DFT results

r2SCAN gives the (11-20) Hg3S2Te surface [P3m1] (t_film = 4.4 Å) a CBM depth below vacuum of 4.03 eV.
PBEsol predicts that a (11-20) surface slab of ZnSiPAs (thickness t ≈ 8 Å (ordered-cell indices), Sb substitution at the outermost As sites) has a CBM depth below vacuum of 4.60 eV.
PBEsol predicts that the (11-20) ScInO3 surface [R3c] (t_film = 8.1 Å) has a CBM depth below vacuum of 4.53 eV.
PBEsol gives the (0001) hexagonal Na3Bi surface [P6_3/mmc] (t_film = 14.4 Å) a CBM depth below vacuum of 2.80 eV.
HSE06@PBE gives the (010) surface of AgInS2 [Pna21] (8.2 Å film) a CBM depth below vacuum of 4.35 eV.
PBE predicts that the (11-20) CaHfNP surface [R3m] (t_film = 7.0 Å) has a CBM depth below vacuum of 2.91 eV.
PBEsol predicts that the (10-10) ordered Hf0.5Zr0.5C surface [R-3m] (t_film = 3.8 Å) has a CBM depth below vacuum of 3.26 eV.
PBEsol predicts that a 2D sheet of InNbP2Br2 (remark: doubtful) has a CBM depth below vacuum of 5.57 eV.
Experimentally, Na3Sb (P63/mmc) has an electron affinity of 2.1 eV. PBE gives the (0001) hexagonal Na3Sb surface [P6_3/mmc] (t_film = 19.1 Å) a CBM depth below vacuum of 2.36 eV.
In experiments on SiO2 (amorphous), the electron affinity is 0.9 eV (300 K, approximate). HSE06@PBE predicts that the (110) surface plane of orthorhombic tridymite (SiO2) [C222_1] (t_film = 13.0 Å) has a CBM depth below vacuum of 4.33 eV.
r2SCAN gives the (11-20) B2AsSb surface [R3m] (t_film = 7.1 Å) a CBM depth below vacuum of 4.61 eV.
rev-vdW-DF2 predicts that the (100) matlockite-type BaFCl surface (t_film = 11.1 Å) has a CBM depth below vacuum of 1.57 eV.